First-principles data

C1 Si1 (P6₃mc) (hexagonal wurtzite, shear plane (0001), shear direction [1-100], cell otherwise free to deform) was studied in RPBE (remark: the same calculation in r2SCAN missed its lab check), where its theoretical shear strength at the first true-stress peak equals 32.2 GPa.